Calculated properties

bare NiAl(110), ordered monolayer of the phosphonic acid C2H7O3P (R-PO(OH)2 → RPO3H* + ½ H2, R = ethyl), 3.46 molecules per nm², 2 per cell / optB88-vdW on rev-vdW-DF2 geometries (remark: this kind of calculation missed its lab check; such changes were mostly too negative; noisy by about 0.05 eV) / change in work function on coating: -1.73 eV
adsorbate-free rutile-type SnO2(110), ordered monolayer of the thiol C6H6S (R-SH → RS* + H*, R = phenyl, H* on a surface anion), surface density 4.66 molecules per nm², 2 in each cell / BEEF-vdW on rev-vdW-DF2 geometries (remark: this kind of calculation missed its lab check; sensitive to the slab's thickness; such changes were mostly too negative; may be far off, as the layer closes the slab's gap) / change in work function on coating (the step in the vacuum level, with no band bending): -2.20 eV